DFT results

When the (10-11) surface plane of hexagonal intermetallic YSc2 (P6/mmm, No. 191) is calculated with PET-MAD, on structures that it relaxed and DFT didn't (remark: on (10−11), C next to Sc, H to Sc and Y), the MLIP activation barrier Ea for CH4 dissociation from the gas phase at MLIP-optimized geometries is 0.24 eV, the CH4 dissociation barrier from the adsorbed state, with energies and relaxed structures from a machine-learned interatomic potential is 0.44 eV and the energy of the CH4 dissociation transition state, optimised and evaluated with a machine-learned interatomic potential is 0.24 eV.
When the (110) surface plane of tetragonal intermetallic Ti5Re3Ru (I4mm, No. 107) is calculated with PET-MAD, on structures that it relaxed and DFT didn't (remark: on (110), with the saddle 0.06 eV below the gas), the MLIP activation barrier Ea for CH4 dissociation from the gas phase at MLIP-optimized geometries is 0.00 eV.